Simulation summary

crystal & symmetry & system & theory & remark & result \\
\hline
CaGa2Al2 & Imm2 & - & MACE-MPA-0 (machine-learned potential) & without LO-TO splitting & top zone-centre optical mode 324 1/cm \\
Ti2SiGe & Pmmm & +1.5% biaxial strain in the (001) plane & MS2 & - & theoretical bandgap 0.00 eV \\
Li2TaNbO6 & R3 & +1.5% biaxial strain in the (0001) plane, other dimensions held & PBE & doubtful & electron band mass 2.99 m0 \\
HfNiSi & F$\bar{4}$3m, #216 & (001)-plane biaxial strain: -2.25%, cell clamped out of plane & PBE & - & strain energy E$_s$ 20.21 meV per atom; avg. in-plane stress (+ = tension) -9.278 GPa \\
ordered Ge$_{1.5}$Si$_{1.5}$N$_4$ & Imm2, #44 & (001)-plane biaxial strain: +3%, cell clamped out of plane & PET-OMat-S+D3(BJ) (machine-learned potential) & - & strain energy E$_s$ 29.70 meV per atom; avg. in-plane stress (+ = tension) 15.83 GPa \\
Hg$_2$BiBr & R$\bar{3}$m, #166 & at 2 GPa & r2SCAN & - & density of electronic states g(E) within roughly 0.2 eV on either side of the Fermi level 0.410 states/eV per atom; mean carrier speed at the Fermi energy 6.549 10⁵ m/s \\
Cu$_6$AlGe & Pmm2, #25 & ε$_{biax}$ = +2% in the (100) plane & PBEsol & - & density of electronic states g(E) within roughly 0.2 eV on either side of the Fermi level 0.285 states/eV per atom; strain energy E$_s$ 7.427 meV per atom; avg. in-plane stress (+ = tension) 4.646 GPa \\
ordered GaP$_{0.5}$As$_{0.5}$ & Pmn2$_1$, #31 & ε$_{biax}$ = -1% in the (001) plane & PBE+D3(BJ) & - & V/N 21.6 Å³/atom \\
SrZnAl2As & P3m1 & - & r2SCAN & - & density 4.045 g/cm³; average distance from each atom to its closest neighbor 2.656 Å; lattice parameter along the a axis 4.131 Å; unit-cell edge length c 7.830 Å; mean Zn-site bond distance (CN = 4) 2.499 Å \\
Ni4Sb3S5 & R3 & - & MACE-MPA-0 (machine-learned potential) & - & elastic stiffness coefficient c$_{44}$ 53.94 GPa; isotropic Poisson ratio (VRH) 0.289; v$_L$ (polycrystal) 4.981 km/s; v$_t$ (polycrystal) 2.715 km/s; θ$_D$ from elastic constants 350.1 K \\
In$_3$AlNSb$_3$ & Pmm2, #25 & - & PET-OMAD-S (machine-learned potential) & - & K$_0$ 57 GPa \\
Pb2LaNbO6 & Pmm2 & -3% uniaxial strain along [001] & PBE & - & V/N 18.0 Å³/atom \\